DFT results

orthorhombic Li₂PdO₂ (space group Immm, #71), (010) surface plane, 3.8 Å film by GGA-PBE => ⟨dNN⟩ 1.936 Å, slab thickness between the outermost nuclei 1.861 Å, minimum distance between any two atoms 1.906 Å
orthorhombic ordered Sn₀.₅Si₀.₅O₂ (space group Fmmm, #69) by GGA-PBE (remark: doubtful: it includes the strain energy of another functional's geometry) => formation energy -1.9 eV per atom
monoclinic In₆P₅Sb (space group Pm, #6) by TPSS => calculated E_LUMO − E_HOMO 0.000 eV
rock-salt tin telluride, neutral Te vacancy defect (Vac_Te), 32-atom cell, Sn-rich by r²SCAN (remark: doubtful) => defect formation energy 1.3 eV